Computed values

Crystal; System; Method; Remark; Result
decomposition SiClF* → SiCl* + F* over Si-terminated IrSi(011), indexed with b < a < c; -; rev-vdW-DF2; this method missed its lab check; intrinsic activation energy of the surface step, from the adsorbed reactant 0.41 eV
RuO(OH)* dissociation into RuO* and OH* on Ru(10-11); -; r²SCAN+rVV10//rev-vdW-DF2; the same calculation in rev-vdW-DF2 missed its lab check; intrinsic activation energy of the surface step, from the adsorbed reactant 0.67 eV
reaction Al(CH3CH(CH3)O)(N(CH3)2)2* → Al(CH3CH(CH3)O)(N(CH3)2)* + N(CH3)2* on Al-terminated Al3Ti(110); -; RPBE//rev-vdW-DF2; -; "intrinsic activation energy of the surface step, from the adsorbed reactant 0.56 eV; apparent activation barrier, referenced to the gas-phase reactant -0.54 eV"
splitting of chemisorbed MoBr2 into adsorbed MoBr and a bromine adatom on Si-terminated MoSi2(112) with the tetragonal structure; -; optB88-vdW//rev-vdW-DF2; the same calculation in rev-vdW-DF2 missed its lab check; intrinsic activation energy of the surface step, from the adsorbed reactant 0.51 eV
reaction Al(CH3CH(CH2)CH3)3* → Al(CH3CH(CH2)CH3)2* + CH3CH(CH2)CH3* on Al-terminated θ-CuAl2(001) precovered with 21.9 Cu per nm²; 1.83 nm² cell; rev-vdW-DF2; "this method missed its lab check on clean surfaces' barriers; the layer has a lower arrangement that the search missed; the layer is metastable"; "intrinsic activation energy of the surface step, from the adsorbed reactant 0.22 eV; apparent activation barrier, referenced to the gas-phase reactant -2.01 eV"
C–H bond scission in C5H6* to give C5H5* and H* on Ni(111); -; r²SCAN+rVV10//rev-vdW-DF2; the same calculation in rev-vdW-DF2 missed its lab check; "intrinsic activation energy of the surface step, from the adsorbed reactant 0.21 eV; apparent activation barrier, referenced to the gas-phase reactant -1.65 eV"
decomposition of adsorbed Mo(HCl)NCl4 to adsorbed MoNCl4 and HCl over the Mo/N-terminated (001) surface of β-Mo2N; -; r²SCAN+rVV10//rev-vdW-DF2; "the same calculation in rev-vdW-DF2 missed its lab check; only an estimate, as no saddle converged"; intrinsic activation energy of the surface step, from the adsorbed reactant 0.33 eV
the reaction SiH2F2* → SiHF2* + H* on Si-terminated NiSi2(111); -; r²SCAN+rVV10//rev-vdW-DF2; the same calculation in rev-vdW-DF2 missed its lab check; "intrinsic activation energy of the surface step, from the adsorbed reactant 0.61 eV; apparent activation barrier, referenced to the gas-phase reactant 0.38 eV"
Hf(NH)I(ads) → Hf(NH)(ads) + I(ads) on HfN(100) with mixed Hf/N termination; -; r²SCAN+rVV10//rev-vdW-DF2; "the same calculation in rev-vdW-DF2 missed its lab check; the program warned about an electronic state; close to its periodic image, so may depend on the cell's size"; intrinsic activation energy of the surface step, from the adsorbed reactant 0.83 eV
bond scission of adsorbed W(CO)5 that gives W(CO)4* and CO* on Si-terminated WSi2(112) with the tetragonal crystal structure; -; r²SCAN+rVV10//rev-vdW-DF2; the same calculation in rev-vdW-DF2 missed its lab check; intrinsic activation energy of the surface step, from the adsorbed reactant 0.78 eV
NH2NH(a) → NH2N(a) + H(a) on the Ir(111) facet; -; r²SCAN+rVV10//rev-vdW-DF2; the same calculation in rev-vdW-DF2 missed its lab check; intrinsic activation energy of the surface step, from the adsorbed reactant 1.32 eV
CHC(ads) → C2(ads) + H(ads) on CoSi(100) with mixed Co/Si termination; -; r²SCAN+rVV10//rev-vdW-DF2; "the same calculation in rev-vdW-DF2 missed its lab check; the slab's lower magnetic state isn't used"; intrinsic activation energy of the surface step, from the adsorbed reactant 0.72 eV
SiIOCH(CH2N(CH3)2)(CH3)* + I* formation from SiI2OCH(CH2N(CH3)2)(CH3)* on (111)-oriented, Ni/Si-terminated NiSi; -; RPBE//rev-vdW-DF2; -; intrinsic activation energy of the surface step, from the adsorbed reactant 0.15 eV
reaction C2H6* → 2 CH3* on Al-terminated γ-TiAl(110); -; optB88-vdW//rev-vdW-DF2; the same calculation in rev-vdW-DF2 missed its lab check; "intrinsic activation energy of the surface step, from the adsorbed reactant 2.82 eV; apparent activation barrier, referenced to the gas-phase reactant 2.58 eV"
the reaction CHNH* → CNH* + H* on Si-terminated PtSi(011) (axes b < a < c); -; rev-vdW-DF2; this method missed its lab check; intrinsic activation energy of the surface step, from the adsorbed reactant 1.49 eV
the reaction CHC(O)CHC(C)O* → CC(O)CHC(C)O* + H* on Rh(211); -; r²SCAN+rVV10//rev-vdW-DF2; "the same calculation in rev-vdW-DF2 missed its lab check; the slab's lower magnetic state isn't used"; intrinsic activation energy of the surface step, from the adsorbed reactant 0.52 eV
CH3CH2CH2CH3(a) → CH3CH2CH2CH2(a) + H(a) on the Mo(110) facet; -; rev-vdW-DF2; this method missed its lab check; "intrinsic activation energy of the surface step, from the adsorbed reactant 0.71 eV; apparent activation barrier, referenced to the gas-phase reactant 0.23 eV"
SiH2Cl(ads) → SiHCl(ads) + H(ads) on Si-terminated NbSi2(10-12); -; r²SCAN+rVV10//rev-vdW-DF2; the same calculation in rev-vdW-DF2 missed its lab check; intrinsic activation energy of the surface step, from the adsorbed reactant 0.16 eV
fragmentation of Ru(CH3C(CH2)C(CH2)CH2)(CO)3 into Ru(CO)3 and CH3C(CH2)C(CH2)CH2 (all adsorbed) on the aluminum-terminated (100) facet of RuAl; -; rev-vdW-DF2; this method missed its lab check; intrinsic activation energy of the surface step, from the adsorbed reactant 0.01 eV
CHNH2(a) → CHNH(a) + H(a) on the Si-terminated (111) face of TiSi2, Strukturbericht C54; -; rev-vdW-DF2; this method missed its lab check; intrinsic activation energy of the surface step, from the adsorbed reactant 1.01 eV
reaction SiC* → C* + Si* on Si-terminated Mo3Si(110); -; r²SCAN+rVV10//rev-vdW-DF2; the same calculation in rev-vdW-DF2 missed its lab check; intrinsic activation energy of the surface step, from the adsorbed reactant 0.95 eV
SiH(CH3)3* dissociation into SiH(CH3)2* and CH3* on Co(0001); -; rev-vdW-DF2; "this method missed its lab check; it probably has a faster way to split"; "intrinsic activation energy of the surface step, from the adsorbed reactant 1.27 eV; apparent activation barrier, referenced to the gas-phase reactant 0.88 eV"
the reaction CH3CCC(CH3)O* → CH3CCCCH3* + O* on Al/Ni-terminated NiAl(110); -; optB88-vdW//rev-vdW-DF2; the same calculation in rev-vdW-DF2 missed its lab check; "intrinsic activation energy of the surface step, from the adsorbed reactant 0.83 eV; apparent activation barrier, referenced to the gas-phase reactant -1.80 eV"
AlClI2(ads) → AlClI(ads) + I(ads) on IrAl(110) with mixed Al/Ir termination; -; RPBE//rev-vdW-DF2; -; "intrinsic activation energy of the surface step, from the adsorbed reactant 0.06 eV; apparent activation barrier, referenced to the gas-phase reactant -1.92 eV"
dissociation of adsorbed SiHN(CH3)2 to adsorbed N(CH3)2 and SiH on Si-terminated TiSi(210) (lattice constants b < c < a); -; rev-vdW-DF2; this method missed its lab check; intrinsic activation energy of the surface step, from the adsorbed reactant 0.96 eV
SiHCH3* ⟶ SiCH3* + H* at the Ni-terminated (100) facet of δ-phase Ni2Si (lattice constants b < a < c); -; RPBE//rev-vdW-DF2; -; intrinsic activation energy of the surface step, from the adsorbed reactant 0.27 eV
the reaction WF4* → WF3* + F* on W(110); -; r²SCAN+rVV10//rev-vdW-DF2; the same calculation in rev-vdW-DF2 missed its lab check; "intrinsic activation energy of the surface step, from the adsorbed reactant 0.74 eV; apparent activation barrier, referenced to the gas-phase reactant -4.11 eV"
CH3C(CH)NCH(ads) → CH2C(CH)NCH(ads) + H(ads) on Si-terminated CoSi2(111); -; optB88-vdW//rev-vdW-DF2; the same calculation in rev-vdW-DF2 missed its lab check; intrinsic activation energy of the surface step, from the adsorbed reactant 1.07 eV
the reaction Ta(N(CH3)2)(NH2)* → Ta(N(CH3)2)* + NH2* on N-terminated ε-TaN(10-11); -; rev-vdW-DF2; this method missed its lab check; intrinsic activation energy of the surface step, from the adsorbed reactant 0.83 eV
TiI3(ads) → TiI2(ads) + I(ads) on TiN(100) with mixed N/Ti termination; -; optB88-vdW//rev-vdW-DF2; "the same calculation in rev-vdW-DF2 missed its lab check; the saddle has no imaginary mode on a rigid slab"; intrinsic activation energy of the surface step, from the adsorbed reactant 0.57 eV
OC(O)C(O)O(a) → OC(O)CO(a) + O(a) on the Cu(111) facet; -; RPBE//rev-vdW-DF2; -; intrinsic activation energy of the surface step, from the adsorbed reactant 1.31 eV
reaction Al(EtCp)(CH3)2* → Al(CH3)2* + (EtCp)* on Al/Co-terminated CoAl(110); -; RPBE//rev-vdW-DF2; "may include the slab's own magnetism; only an estimate, as no saddle converged; the top lies below the separated reactants or products"; "intrinsic activation energy of the surface step, from the adsorbed reactant -0.11 eV; apparent activation barrier, referenced to the gas-phase reactant -0.51 eV"